Simulation summary

Crystal  Case  Method  Remark  Result
interstitial H in amorphous In-Ga-Zn oxide (In:Ga:Zn = 2:3:1)  174-atom sample no. 1  HSE  a learned potential made the glass; the activation energy is too high, to judge by measurements  migration energy for long-range transport measured from the global-minimum site, charge state +1 1.39 eV
unsupported (110) thin film of polar orthorhombic HfO2 (space group Pmn21) with a thickness of 5 metal-atom layers  indexed on a 3.4 × 5.1 × 3.8 Å cell, with 1 HF taken up on each face per 47 Å² cell  one-shot HSE06 on r2SCAN+rVV10 orbitals and geometries  not checked against measurements; sensitive to the arrangement of H; the k-mesh can miss a band edge  electron affinity from the bulk CBM, averaged over both surfaces 2.93 eV
OH-terminated a-SiO2, 4.1 OH/nm²  etch step (*O)2SiF(OH) + HF(g) + H2O(g) → (*O)2SiF2 + H2O(g) + H2O(g) (HF replacing OH, with H2O as the proton's relay), at a site where one Si atom starts bonded to F at 1.59, O at 1.59, O at 1.61, O at 1.63 Å, 1.45 nm² cell  r2SCAN+rVV10  one patch of a glass that a learned potential made; one site of one small amorphous model; the reference surface relaxed to a lower form; the saddle covers only part of the step; the surface is metastable, as it has a lower form  silicon-fluorine distance in the transition-state geometry, for the bond that forms 1.82 angstrom; O-H distance at the transition state (a bond that the reaction forms, shorter of two) 1.07 Å; O-H distance at the transition state (a bond that the reaction forms, longer of two) 1.65 Å; F-H separation at the saddle point (bond broken in the reaction) 1.33 angstrom; O-H separation at the saddle point (bond broken in the reaction) 1.02 angstrom; Si-O separation at the saddle point (bond broken in the reaction) 1.66 angstrom
Al(CH3)Cl* → AlCl* + CH3* on Al/Co-terminated CoAl(110)  -  optB88-vdW//rev-vdW-DF2  the same calculation in rev-vdW-DF2 missed its lab check  E_a from the adsorbed reactant 0.36 eV
hydroxylated monoclinic ZrO2(-111) surface bearing 4.5 bridging OH/nm², after 0.8 OH/nm² were substituted by F  1.33 nm² cell  r2SCAN+rVV10  -  number of broken back bonds per cell 0.0
amorphous gallium-zinc oxide (1:1 Ga:Zn)  Ga atom (neighbours O at 1.84, 1.85, 1.87 and 1.87 Å; nearest metal Ga at 2.89 Å; 4.46 Å from the defect) at an O vacancy (charge +1; the missing O was bonded to 3 Ga; nearest metals Ga at 1.9 Å, Ga at 2.3 Å, Zn at 2.8 Å, Ga at 3.0 Å and Zn at 3.4 Å)  HSE06 on r2SCAN geometries  a learned potential made the glass; this form is never the stable one in HSE06  s-like net spin within the atom's PAW radius 0.003 electrons; p spin population ρ_p inside the atom's PAW sphere 0.003 electrons; d-projected spin population within the atomic PAW sphere 0.000 electrons
gaseous Mo(OMe)  name: methoxomolybdenum  r2SCAN-D4//ωB97X-D3(BJ)  not checked against measurements  IP_ad 7.18 eV; vertical electron affinity EA_v 0.42 eV; adiabatic electron affinity 0.48 eV; anion VDE 0.49 eV
wurtzite AlN with Mg on 8.33% of the cation sites and Si on 8.33% of the cation sites  stress-free, one quasi-random Al40Mg4Si4N48 cell  HSE06 on r2SCAN+rVV10 geometries  this method missed its lab check  calculated energy band gap (counting any defect levels) 4.96 eV
S vacancy in the near-interface region of amorphous SiO2 on a single MoS2 layer  1.5 Å into the monolayer MoS2 from interface 1  HISS  one site in one model; a nearby site is lower; a lower state of another sort isn't counted; includes a wider rearrangement of the stack; a broken-symmetry spin state; the same calculation in HSE06 missed its lab check  -1/-2 transition energy above the valence-band top of single-layer MoS2 2.09 eV
an isolated pair of neutral Cr and Ga atoms  lowest electronic state found, positive if the Ga end is positive  scalar-relativistic r2SCAN  -  electric dipole moment at an internuclear distance of 2 Å -1.55 D; electric dipole moment at an internuclear distance of 2.2 Å -1.81 D; electric dipole moment at an internuclear distance of 2.4 Å -1.12 D
amorphous Al2O3 with 7.2 OH per nm²  reaction [C8H17S]* + MoO2Cl2 → Cl* + [C8H17S]MoO2Cl at a full inhibitor layer of 1-octanethiol (bound by OctSH + OH* → C8H17S* + H2O; 4.5 per nm²), 1.11 nm² cell  optB88-vdW//r2SCAN+rVV10  not checked against measurements; one patch of a glass that a learned potential made; the slab has a lower form  energy change of reaction from isolated reactants to adsorbed products -0.93 eV; reaction energy from the separated reactants to the separated products 0.66 eV
a 2-atom Pt cluster on bare Ge(100), with buckled dimers (p(2×2))  lowest form found, including any reaction with the surface  GGA-PBEsol  the same calculation in r2SCAN+rVV10 missed its lab check; may include a change of the surface itself; it reacts with the surface, and a lower structure may well be missing  energy per atom above the bulk-metal reference 0.14 eV
post-reactive complex for SiCl3(CH2CH2CH3) + Si(NH2)3 → SiCl2(CH2CH2CH3) + SiCl(NH2)3 (gas phase)  doublet; second reactant: a molecular model of a K centre, which is a threefold Si with an unpaired electron; surface modeled: silicon nitride  ωB97X-D3(BJ)  -  entropy relative to the separated reactants at 298 K and 1 bar -175.9 J/(mol K); Si–N distance for the extra bond between the two reactants 2.81 angstrom; Mayer bond order for the additional inter-reactant Si-N bond 0.13; sum of Hirshfeld charges on the atoms of the first reactant -0.23 e; N_α − N_β on the first reactant fragment 0.91
gaseous Zr(NH2)2  name: diamidozirconium  binary-encounter-Bethe (BEB) theory on Hartree-Fock orbitals with an ωB97M-V threshold  not checked against measurements; its ionization threshold is unsure; Hartree-Fock's electronic state may differ from DFT's; a ground state's spin is unsure; spin-contaminated  electron-impact ionization rate constant (Maxwellian EEDF, T_e = 2 eV) 1.9e-15 m³/s; electron-impact ionization rate constant (Maxwellian EEDF, T_e = 3 eV) 8e-15 m³/s; electron-impact ionization rate constant (Maxwellian EEDF, T_e = 5 eV) 3e-14 m³/s; electron-impact ionization rate constant (Maxwellian EEDF, T_e = 10 eV) 1e-13 m³/s
gaseous Ir(acac)(CO)2⁺  doublet, cation of: (acetylacetonato)dicarbonyliridium  ωB97X-D3(BJ)  -  stockholder (Hirshfeld) charge on Ir 0.47 e; net charge on the acac moiety from Hirshfeld population analysis 0.13 e; sum of the C and O Hirshfeld charges in each carbonyl ligand 0.20 e; Hirshfeld spin density on Ir 0.97; Hirshfeld spin population on the acetylacetonato ligand 0.02; ρ_spin per CO ligand (Hirshfeld) 0.00
the reaction RuF5* + AlCl2* → RuF4* + AlCl2F* on Al-terminated RuAl(100)  -  r2SCAN+rVV10//rev-vdW-DF2  this method puts whole depositions too far uphill  reaction energy at infinite separation of the adsorbed species -2.85 eV